Within HSE06, the (110) surface of Ti2Nb2CN3 (P4/mmm) (10.8 Å film) is found to have a calculated Eg of 0.00 eV. Within PBEsol, LaRuRhSiP (C2) is found to have a calculated Eg of 0.00 eV. When bulk Ag2SnSe3 (phase not stated) is measured, the band gap is 0.81 eV (293 K, photoelectric gap, photoconductivity). The (010) surface plane of orthorhombic Ag2SnSe3 (silver tin selenide) (Cmc21, orthorhombic) (11.0 Å film) was studied in HSEsol, where its calculated Eg equals 1.35 eV. L12 GaFe3 was studied in HSE03, where its calculated Eg equals 0.00 eV. Within HISS, the (110) surface of Nb4W3Mo4 (C2/m) (4.4 Å film) is found to have a calculated Eg of 0.00 eV. Within LDA, ZnCd3STe3 (R3m) is found to have a calculated Eg of 0.41 eV. Within HSE06, the (11-20) surface of Ti6Ta2Mo (P-3) (7.8 Å film) is found to have a calculated Eg of 0.00 eV. Within r²SCAN, an atomically thin sheet of tetragonal Cu2MoSe4 (copper molybdenum selenide) (I-42m, tetragonal) (4 layers) is found to have a calculated Eg of 1.07 eV. The (110) surface of NbReS2Te2 (Imm2) (15.3 Å film) was studied in optPBE-vdW, where its calculated Eg equals 0.00 eV. Within HSE06, the (001) surface of SrPtH4 (Immm) (10.5 Å film) is found to have a calculated Eg of 2.89 eV. Within rev-vdW-DF2, AgAuPdSn (F-43m) is found to have a calculated Eg of 0.00 eV. the monoclinic ZnSr2PAs(100) surface (P21/m, monoclinic) (14.1 Å film) was studied in HSE06, where its calculated Eg equals 1.07 eV. Within r²SCAN, a (10-10) film of YNb2B6 (about 14 Å thick ({11-20} on the underlying hexagonal axes), with Ta for the outermost Nb) is found to have a calculated Eg of 0.00 eV. Within HSE06, rhombohedral Ga2In3PSb4 (R3m, rhombohedral) is found to have a calculated Eg of 0.00 eV. The (100) surface of Ti2ZnAl3 (Cmmm) (3.8 Å film) was studied in HSE06, where its calculated Eg equals 0.00 eV. The (101) surface of Ir2AuSi2 (I4/mmm) (10.4 Å film) was studied in optB88-vdW, where its calculated Eg equals 0.00 eV.